Calculated properties

MACE-MPA-0 (machine-learned potential) run on Nb₅Ag (#65), +3% axial strain in the [100] direction finished: energy relative to the unstrained cell = 5.090 meV/atom, uniaxial stress, positive in tension = 3.074 GPa
RS-DDH run on Ba₄Ge₂SeS₇ (#1), using the Ba₄Si₂SeS₇ cell parameters finished: calculated band gap = 3.64 eV
DFT (PBEsol) run on Co₂AlGa₂ (#164) finished: density of states within about 0.2 eV of the Fermi level = 0.800 states/eV per atom, shear modulus (Hill average) = 76.84 GPa, Young's modulus (Hill average) = 197.6 GPa, elastic constant C11 = 256.0 GPa, elastic constant C12 = 108.1 GPa, elastic constant C13 = 78.65 GPa
HSE06 hybrid DFT run on ordered BaSn₀.₅Ge₀.₅ (#38) finished: bulk modulus = 31 GPa